| Crystal | Space group | Theory | Enthalpy of formation [eV per atom] |
|---|---|---|---|
| HfPdSi | P-6m2 | LDA | -0.9 |